DFT results

At the transition-state theory on ωB97M-V//r²SCAN+rVV10 level, the etch step (*Si)SiH2Cl + H2O(g) → *SiH + SiH2Cl(OH)(g) (H2O breaking the last Si-Si back bond) on H-terminated Si(111) with one H per top-layer Si atom (in-plane supercell area: 1.15 nm2) (remark: r2SCAN+rVV10 missed its lab check on barriers) shows a log10(rate/s⁻¹) per free site, from the gas at 1 Torr and 25 °C of -18.6, a log10(rate/s⁻¹) per free site, from the gas at 1 Torr and 250 °C of -9.6, a log10(rate/s⁻¹) per free site, from the gas at 1 Torr and 600 °C of -4.8, a log10 k_ads→TS (s⁻¹) at 25 °C, adsorbed state as reactant of -12.3 and a log10 k_ads→TS (s⁻¹) at 250 °C, adsorbed state as reactant of -2.4.

At the transition-state theory on r²SCAN+rVV10 level, the etch step (*O)SiF3 + HF(g) → *OH + SiF4(g) (HF breaking the last Si-O back bond; once the site has reacted with 2 HF) on α-cristobalite SiO₂(101) slab terminated with F at an areal density of 4.9 nm⁻² (lateral cell size: 1.63 nm²) (remark: this method missed its lab check on barriers) shows a log10(r/s⁻¹) for barrier crossing per vacant site from the gas at 1 Torr and 25 °C of -11.0, a log10(r/s⁻¹) for barrier crossing per vacant site from the gas at 1 Torr and 250 °C of -5.4, a log10(r/s⁻¹) for barrier crossing per vacant site from the gas at 1 Torr and 600 °C of -2.3, a log10 of the elementary-step rate constant in s⁻¹ from the adsorbed state at T = 25 °C of -7.8, a log10 of the elementary-step rate constant in s⁻¹ from the adsorbed state at T = 250 °C of 0.6 and a log10 of the elementary-step rate constant in s⁻¹ from the adsorbed state at T = 600 °C of 5.0.